Computed values

| Crystal | Theory | Remark | Adatom adsorption energy, E_ads = E(slab+atom) − E(slab) − E(atom) [eV] |
|---|---|---|---|
| single adatom of Mo on Cu(100) with one quarter of its top-layer sites taken by Ru | DFT (PBEsol) | the same calculation in r2SCAN+rVV10 missed its lab check on metal adatoms; the adatom is metastable, as it's lower once it enters or rearranges the surface; the added element's arrangement is assumed | -5.110 |
| single adatom of Ru on W(110) with one quarter of its top-layer sites taken by Pd | DFT (PBEsol) | the same calculation in r2SCAN+rVV10 missed its lab check on metal adatoms; the added element's arrangement is assumed | -7.487 |
| single Co adatom on one pseudomorphic layer of Pt grown on Ru(0001) | RPBE | the same calculation in r2SCAN+rVV10 missed its lab check on metal adatoms; the added element's arrangement is assumed | -2.806 |